Calculated properties

According to r²SCAN, vacancy-assisted bismuth migration in Al1 C1 V2 (space group P63/mmc) (replacing aluminum, with an aluminum-site vacancy as its partner) has a μ(Bi) in the lowest-energy state of 0 μ_B, a relaxation volume in the lowest-energy state of 6.8 Å^3, a d_min(Bi-V) in the lowest-energy configuration of 2.69 Å and a d_min(Bi-Al) in the lowest-energy configuration of 2.91 Å.